Computed values

O6PbSrTe (#149) by DD-PBE0 → computed smallest direct gap 4.199 eV
As4CdGa2Ge (#121) by TPSSh → computed smallest direct gap 0.682 eV
SeSn3Te2 (#15), -0.8% (001) biaxial strain by r²SCAN0 → computed smallest direct gap 0.490 eV
ZrTeSe4 (C2/m) by HSE06+D3(BJ) → computed smallest direct gap 0.808 eV, hole mass (harmonic mean over directions) 0.145 m_e
HfLuNO2 (#74), under an applied pressure of 2.5 GPa by r²SCAN+rVV10 → computed smallest direct gap 1.159 eV
Cd5Hg2Te7 (#160) by r2SCAN → computed smallest direct gap 0.423 eV
C6H9FO4 (#19) by revM06 → computed smallest direct gap 8.047 eV
9R-barium metasilicate, -0.75% (0001) biaxial strain by TM → computed smallest direct gap 4.227 eV